Calculated properties

formula & space group & theory & remark & enthalpy of formation [eV per atom] \\
\hline
Sn3PtS7Te & R3m & DFT-HSE06 & - & -0.36 \\
BaMg2GaO4F & I4/mcm & SevenNet-l3i5+D3(BJ) (machine-learned potential) & - & -2.53 \\
CdHgZn3Te5 & R3m & MACE-MPA-0 (machine-learned potential) & - & -0.42 \\
Sc4AgZn2In & R-3m & SOGGA & - & -0.37 \\
V2SiGe & Pmmm & PET-OMAD-S (machine-learned potential) & - & -0.26 \\
La2Ir & R-3m & DFT (LDA) & doubtful: it includes the strain energy of another functional's geometry & -0.55 \\
MnCoSn & Cmcm & PET-OMat-S (machine-learned potential) & - & 0.00 \\
Cd3Dy & I4/mmm & DFT-PBEsol & - & -0.31 \\